crystal	system	theory	remark	¹⁷O QCC (C_Q) [MHz]
amorphous In-Ga-Zn oxide (In:Ga:Zn = 5:1:6)	O atom (bonded to 1 In, 1 Ga and 1 Zn; to 2 In, 1 Ga and 1 Zn without the defect; 1.80 Å from the defect) at interstitial H (charge -1; as a hydroxyl; nearest metals Ga at 2.4 Å, In at 2.5 Å, Ga at 2.5 Å, Zn at 2.6 Å and Zn at 2.6 Å)	HSE06 on r2SCAN geometries	such values missed their lab check; a learned potential made the glass; it may ionize in a larger cell; metals trap two of the electrons, and in HSE06 such forms are almost never as stable as charge +1; includes a lasting rearrangement of the glass	3.53
amorphous mixed oxide of indium, gallium and zinc in the atomic proportions 3:2:1	O atom (bonded to 1 In and 2 Ga; to 2 In and 2 Ga without the defect; 2.85 Å from the defect) at an O vacancy (charge +2; the missing O was bonded to 1 In, 1 Ga and 2 Zn; nearest metals Ga at 2.3 Å, Zn at 2.3 Å, Zn at 2.5 Å, In at 2.6 Å and Zn at 3.1 Å)	LAK on r2SCAN geometries	such values missed their lab check; a learned potential made the glass; the sign means little, as η is near 1	4.20